DFT results

Formula  Symmetry  Case  Method  Remark  Result
Ti<sub>2</sub>SnS<sub>3</sub>Se<sub>3</sub>  P3m1, no. 156  -1.5% uniaxial deformation along [1-100], cell otherwise fixed  BEEF-vdW  -  near-Fermi-level density of states (DOS, window half-width ≈ 0.2 eV) 0.195 states/eV per atom; E<sub>strained</sub> − E<sub>unstrained</sub> 2.085 meV atom⁻¹; tension-positive uniaxial stress -1.633 GPa
Sc<sub>6</sub>RuSe<sub>2</sub>  P-62m, no. 189  at a pressure of 3 GPa  DFT-LDA  -  near-Fermi-level density of states (DOS, window half-width ≈ 0.2 eV) 0.990 states/eV per atom
MnNiSi<sub>4</sub>  P4/mmm, no. 123  -  WC  -  near-Fermi-level density of states (DOS, window half-width ≈ 0.2 eV) 0.457 states/eV per atom
GeSc<sub>2</sub>Se<sub>2</sub>Te<sub>2</sub>  R-3m, no. 166  -  rSCAN  -  near-Fermi-level density of states (DOS, window half-width ≈ 0.2 eV) 0.730 states/eV per atom
CuCdGe2As4  I-4  -  r2SCAN+D3(BJ)  doubtful: the average over energy may be far from the value at the Fermi level itself, and can even change the other way  near-Fermi-level density of states (DOS, window half-width ≈ 0.2 eV) 0.463 states/eV per atom
SrTiH<sub>4</sub>  R-3m, no. 166  -  optB88-vdW  -  near-Fermi-level density of states (DOS, window half-width ≈ 0.2 eV) 0.385 states/eV per atom
Cd<sub>2</sub>SSe  P4/mmm, no. 123  -  GGA-PBEsol  -  near-Fermi-level density of states (DOS, window half-width ≈ 0.2 eV) 0.191 states/eV per atom; average electron speed at the Fermi level 3.418 10⁵ m/s
MoNi<sub>5</sub>  P-62m, no. 189  at a pressure of 10 GPa  LAK  -  near-Fermi-level density of states (DOS, window half-width ≈ 0.2 eV) 1.056 states/eV per atom